Computed values

Within LAK, GePb₃SiC₄Sn (space group P1) (remark: doubtful: it includes the strain energy of another functional's geometry) is found to have a mixing energy relative to GeSi₄C₄Sn and GePb₄C₄Sn in the I4̄ structure of 26.84 meV per atom.